Relaxed structures from a DFT study of Ruddlesden-Popper Sr5Ti4O13 with 4 Ca for Sr in 2 formula units; lowest arrangement found, stress-free

They can include metastable forms, forms that only their symmetry keeps from distorting, and reference structures, such as a clean host or a free molecule. Many lattices were held, and may come from another functional. Learned potentials proposed many of the starting structures, and made any amorphous part.

A crystal, started in the Ruddlesden–Popper n = 4 structure (Ca2Sr3Ti4O13), loosely relaxed in PBEsol with the lattice free:
{"group": "Cmc2_1", "cell": {"a": 34.769, "b": 5.51, "c": 5.484}, "sites": [["Ca", "8b", 0.2146, 0.2665, 0.4663], ["O", "4a", 0, 0.2847, 0.001], ["O", "8b", 0.0517, 0.0043, 0.2559], ["O", "8b", 0.0599, 0.4961, 0.7476], ["O", "8b", 0.1118, 0.2098, 0.001], ["O", "8b", 0.1623, 0.484, 0.2667], ["O", "8b", 0.1738, 0.0212, 0.727], ["O", "8b", 0.2225, 0.3116, 0.0187], ["Sr", "4a", 0, 0.2499, 0.5021], ["Sr", "8b", 0.1103, 0.2514, 0.4987], ["Ti", "8b", 0.0561, 0.249, 0.9996], ["Ti", "8b", 0.1689, 0.2513, 0.9827]]}

A crystal, started in the Ruddlesden–Popper n = 4 structure (Ca2Sr3Ti4O13), relaxed in PBEsol with the lattice free:
{"group": "C222_1", "cell": {"a": 5.507, "b": 34.725, "c": 5.486}, "sites": [["Ca", "8c", 0.2301, 0.2143, 0.9813], ["O", "4a", 0.2174, 0, 0.5], ["O", "4b", 0, 0.059, 0.25], ["O", "4b", 0, 0.0604, 0.75], ["O", "4b", 0, 0.1607, 0.75], ["O", "4b", 0, 0.1665, 0.25], ["O", "4b", 0, 0.3239, 0.75], ["O", "4b", 0, 0.3298, 0.25], ["O", "4b", 0, 0.4468, 0.25], ["O", "4b", 0, 0.4489, 0.75], ["O", "8c", 0.1974, 0.2229, 0.5387], ["O", "8c", 0.214, 0.3881, 0.9837], ["Sr", "4a", 0.25, 0.5, 0.5], ["Sr", "8c", 0.2483, 0.1106, 0.999], ["Ti", "8c", 0.2489, 0.3308, 0.9992], ["Ti", "8c", 0.2492, 0.4438, 0.9982]]}

A crystal, started in the Ruddlesden–Popper n = 4 structure (Ca2Sr3Ti4O13), relaxed in r2SCAN+rVV10 with the lattice free:
{"group": "C222_1", "cell": {"a": 5.509, "b": 34.845, "c": 5.491}, "sites": [["Ca", "8c", 0.2314, 0.2142, 0.9833], ["O", "4a", 0.2224, 0, 0.5], ["O", "4b", 0, 0.0585, 0.25], ["O", "4b", 0, 0.0597, 0.75], ["O", "4b", 0, 0.1613, 0.75], ["O", "4b", 0, 0.1665, 0.25], ["O", "4b", 0, 0.3247, 0.75], ["O", "4b", 0, 0.3301, 0.25], ["O", "4b", 0, 0.4464, 0.25], ["O", "4b", 0, 0.4483, 0.75], ["O", "8c", 0.201, 0.2228, 0.5354], ["O", "8c", 0.2184, 0.3882, 0.9854], ["Sr", "4a", 0.2499, 0, 0], ["Sr", "8c", 0.2486, 0.1106, 0.9989], ["Ti", "8c", 0.2492, 0.4439, 0.9983], ["Ti", "8c", 0.2492, 0.331, 0.9994]]}

A crystal, started in the Ruddlesden–Popper n = 4 structure (Ca2Sr3Ti4O13), relaxed in LDA with the lattice free:
{"group": "C222_1", "cell": {"a": 5.459, "b": 34.357, "c": 5.435}, "sites": [["Ca", "8c", 0.2299, 0.2143, 0.9809], ["O", "4a", 0.215, 0, 0.5], ["O", "4b", 0, 0.0593, 0.25], ["O", "4b", 0, 0.0607, 0.75], ["O", "4b", 0, 0.1605, 0.75], ["O", "4b", 0, 0.1666, 0.25], ["O", "4b", 0, 0.3234, 0.75], ["O", "4b", 0, 0.3296, 0.25], ["O", "4b", 0, 0.447, 0.25], ["O", "4b", 0, 0.4492, 0.75], ["O", "8c", 0.1952, 0.2232, 0.5409], ["O", "8c", 0.212, 0.3879, 0.9828], ["Sr", "4a", 0.2498, 0.5, 0.5], ["Sr", "8c", 0.2483, 0.1107, 0.999], ["Ti", "8c", 0.2487, 0.3306, 0.9991], ["Ti", "8c", 0.2493, 0.4438, 0.9982]]}
